Simulation summary

1T-CrTe₂
functional: vdW-DF-cx
spin contribution to the Cr magnetic moment: 2.64 μ_B